DFT results

Task: estimate the PBE+U result for ZnBeS₂ [R3m] ((0001) in-plane biaxial strain of +1%).
Answer: V/N 18 Å³ per atom

Q: What does GGA-PBE give for TaMoC2 [R-3m] (at 9 GPa)?
A: The lattice constant a is 3.108 Å, the cell parameter along the c axis is 15.14 Å, the ρ_calc is 11.83 g/cm³ and the average nearest-neighbor distance ⟨d_NN⟩ is 2.193 Å.

Q: What does TPSS give for ordered Ta₀.₅Nb₀.₅C [P4/mmm]?
A: The density of states within about 0.2 eV of the Fermi energy is 0.333 states/eV per atom.

Task: estimate the GGA-PBE result for Ti2Co3Al3 [P-4m2] (+1.5% biaxial strain in the (001) plane).
Answer: lattice constant a 3.749 Å, cell parameter along the c axis 7.673 Å, ρ_calc 5.443 g/cm³, average nearest-neighbor distance ⟨d_NN⟩ 2.624 Å, minimum first-shell coordination distance d_min of Ti 2.621 Å and distance from titanium to the furthest atom in its first coordination sphere 2.745 Å

Task: estimate the GGA-PBE result for Co₁₂La₂As₇ [P-6].
Answer: net magnetization 0.3 μB per atom

Task: estimate the PET-MAD-S 1.6 (machine-learned potential) result for Rb2Pd3Se4 [Fddd].
Answer: E_form -0.8 eV per atom

Task: estimate the PET-OMat-S (machine-learned potential) result for Sn₃HfO₈ [Pmmm] ((010) in-plane biaxial strain of +3%).
Answer: total energy per atom referenced to zero strain 30.96 meV atom⁻¹ and mean in-plane stress (negative in compression) 12.23 GPa

Q: What does rev-vdW-DF2 give for 2H-SiC [P63mc] (remark: doubtful: it includes the strain energy of another functional's geometry)?
A: The ΔE relative to R3m is 4.76 meV atom⁻¹.

Task: estimate the mBJ result for ordered Ge₁.₅Si₁.₅N₄ [P-6].
Answer: m_e* 0.39 m_0

Q: What does r2SCAN+rVV10 give for ZrSiTe [P4/nmm] (-0.5% biaxial strain in the (100) plane)?
A: The lowest q = 0 optical phonon frequency ν_opt (minus sign if imaginary) is 72.89 1/cm.

Q: What does r2SCAN+D3(BJ) give for SnWS₄ [P-6m2] (remark: doubtful: the gap is so narrow that the bands may be crossed or inverted)?
A: The calculated smallest direct gap is 1.303 eV.

Q: What does PBE+D3(BJ) give for NaSnP [P63mc] (remark: doubtful: it includes the strain energy of another functional's geometry)?
A: The E_form is -0.3 eV per atom.

Task: estimate the GGA-PBEsol result for Zr₂TiHfO₈ [I-42m] ((100) in-plane biaxial strain of +3%).
Answer: V/N 11 Å³ per atom

Task: estimate the RPBE result for Sn₂CTe₆ [C222] (remark: doubtful: it includes the strain energy of another functional's geometry).
Answer: E_form 0.4 eV per atom

Task: estimate the GGA-PBEsol result for In₂Ag [P6/mmm] (remark: doubtful).
Answer: density of states within about 0.2 eV of the Fermi energy 0.397 states/eV per atom

Q: What does GGA-PBEsol give for ordered AlAs₀.₂Sb₀.₈ [R3m] ((0001) in-plane biaxial strain of -1%)?
A: The total energy per atom referenced to zero strain is 2.174 meV atom⁻¹ and the mean in-plane stress (negative in compression) is -1.228 GPa.